DFT results

Li2TiGeO5 (P4/nmm) was studied in LDA, where its directionally averaged hole effective mass (harmonic mean) equals 1.470 m_e.